Within PBE0, A15 Nb3Al (space group Pm-3n) is found to have a net spin moment of 0.0 μB per atom.